Simulation summary

Ag2 Mg2 Sb4 Sr3 (P-3m1), in the unit cell of Sr<sub>3</sub>Mg<sub>2</sub>Ag<sub>2</sub>As<sub>4</sub> | TASK | theoretical band gap: 0.4 eV
cubic PuAl<sub>3</sub>, +1.5% isotropic strain within the (001) plane | mBEEF | net magnetization: 0.0 μB per atom
Ni2 Pt5 (I4/mmm) | HISS | theoretical band gap: 0.0 eV
In4 Pb1 (P-3m1) | MACE-MPA-0 (machine-learned potential) | arithmetic mean of the Voigt and Reuss shear moduli: 4.64 GPa | aggregate Young's modulus Y (VRH): 13.27 GPa | C<sub>11</sub>: 39.39 GPa | C<sub>12</sub>: 29.51 GPa | C<sub>13</sub>: 26.61 GPa | C<sub>33</sub>: 42.71 GPa
Bi1 La2 Te2 Y1 (Imm2) | PBEsol | incompressibility: 61 GPa
HfTaSnSe6 (P3m1) | rev-vdW-DF2 | electronic DOS in a window of about ±0.2 eV centered on the Fermi energy: 0.288 states/eV per atom
S3 Zr2 (C2/m), -1.5% uniaxial strain parallel to [100] | BLYP | electronic DOS in a window of about ±0.2 eV centered on the Fermi energy: 0.485 states/eV per atom
Ga1 Ru8 (I4/mmm) | MACE-MPA-0 (machine-learned potential) | lowest zone-center optical phonon frequency (negative if imaginary): 110.9 cm^-1